Simulation summary

1. hexagonal VNiGe in P-6m2, no. 187, +3% shear, axes [0001] and [1-100]: MS1 electronic density of states near the Fermi level (within about 0.2 eV) 0.994 states/eV per atom, average Fermi velocity 1.947 10⁵ m/s
2. orthorhombic Ta3Co4Cu in Pmmm, no. 47: PBEsol electronic density of states near the Fermi level (within about 0.2 eV) 1.065 states/eV per atom, DOS spin polarization near EF 0.09 %, largest single-site spin moment (m_max) 0.433 μB
3. trigonal Hf3CrAl2C2 in P3m1, no. 156: r2SCAN (remark: doubtful: a missing or small moment may come from starting with too little spin, or none) electronic density of states near the Fermi level (within about 0.2 eV) 0.415 states/eV per atom
4. SrAuCuGe2 in I-4m2: HSE06 electronic density of states near the Fermi level (within about 0.2 eV) 0.255 states/eV per atom
5. TiAl3-type Pd3In: HSE06 electronic density of states near the Fermi level (within about 0.2 eV) 0.279 states/eV per atom, average Fermi velocity 9.288 10⁵ m/s
6. orthorhombic Pd7PbSb2 in Fmmm, no. 69: r2SCAN electronic density of states near the Fermi level (within about 0.2 eV) 0.303 states/eV per atom
7. orthorhombic SrYMg4Pt2 in Amm2, no. 38: LDA electronic density of states near the Fermi level (within about 0.2 eV) 0.586 states/eV per atom
8. P4Se3 in R-3m: SCAN+rVV10 electronic density of states near the Fermi level (within about 0.2 eV) 0.095 states/eV per atom
9. orthorhombic IrSi, +1% (001) biaxial strain: BLYP electronic density of states near the Fermi level (within about 0.2 eV) 0.465 states/eV per atom
10. tetragonal Fe5Ga2Al in I4/mmm, no. 139, non-spin-polarized: PBEsol+SOC electronic density of states near the Fermi level (within about 0.2 eV) 1.596 states/eV per atom, total energy with respect to the ferromagnetically initialised solution 121.3 meV per Fe atom
11. trigonal InGaAsSb in P3m1, no. 156: WC electronic density of states near the Fermi level (within about 0.2 eV) 0.111 states/eV per atom
12. Sc2CuGe3 in P-6m2: HSE06 electronic density of states near the Fermi level (within about 0.2 eV) 0.375 states/eV per atom